Calculated properties

PBEsol run on D019 Ni₃In, (0001) slab, 10.4 Å thin film finished: surface energy γ = 1.78 J m⁻²
r2SCAN run on BaCa2Mg (space group P4/mmm), (110) surface, 5.5 Å film finished: surface energy γ = 0.43 J m⁻²
r2SCAN run on CuIn (space group P6/mmm), (101̄0) slab, 15.3 Å thin film finished: surface energy γ = 0.96 J m⁻²
r2SCAN+D3(BJ)-ATM run on Pt₂AuGa₂ (space group P4/mbm), (100) slab, 11.1 Å thin film finished: surface energy γ = 1.50 J m⁻²